[r²SCAN+rVV10] rocksalt scandium arsenide (100) surface: work function = 4.4 eV
[r²SCAN] BaCdBi2 [I4/mmm]: bulk modulus = 34 GPa
[r²SCAN+U] Y2Mo3O12 (yttrium molybdate) [Pba2]: shear modulus = 32 GPa, Young's modulus = 78 GPa
[r²SCAN] NbTa2Se2S4 (001) surface [Cm]: adsorption energy of whole NH3 in r2SCAN = -0.07 eV
[r²SCAN] stannite-type copper zinc germanium sulfide: surface energy of the lowest termination of (001) = 0.493 J/m²
[HSE06] InSiSe3 [R-3]: theoretical band gap = 1.7 eV
[r²SCAN] Li6TeO6 (lithium orthotellurate) [R-3], (0001)-oriented surface: surface energy = 0.6 J/m2
[RPBE] holmium ruthenium germanide (HoRuGe) [Pnma], (101)-oriented surface (remark: on (101), next to Ho and Ru): energy of CH4's fragments side by side in RPBE = -0.08 eV
[r²SCAN] Sr2SnS4 [Ama2], (100) surface: surface energy = 0.5 J/m2
[HSE06] CuSeCN [R3m]: theoretical least direct gap = 3.33 eV, theoretical band gap with spin-orbit coupling = 3.06 eV
[r²SCAN+rVV10] La3SbO [Pm-3m] (remark: metallic, and in good metals electrons carry most of the heat): Debye mean of the sound speeds = 2.30 km/s, highest sound speed in any direction = 4.20 km/s, lowest sound speed in any direction = 1.96 km/s, acoustic impedance of a polycrystal = 30.0 MRayl, least lattice thermal conductivity at 300 K by Cahill's model = 0.51 W/(m K)
[HSE06] gadolinium gold telluride (GdAuTe2) [P-42_1m]: theoretical band gap = 0.9 eV